Computed values

HSE12 run on T-yttrium orthoniobate, (001)-oriented surface, 13.6 Å film (remark: doubtful: it includes the strain energy of another functional's geometry) finished: γ_surf = 0.88 J/m2